DFT results

Within the study of a defect (r2SCAN+rVV10, against HSE06's band edges), P on S's site in RbYS2 in R-3m is found to have a classical barrier for nonradiative carrier capture of 0.81 eV, a peak position of the acceptor luminescence band of 1.35 eV and a formation energy of the defect with the Fermi level at mid-gap, under growth conditions that favour it of 1.34 eV.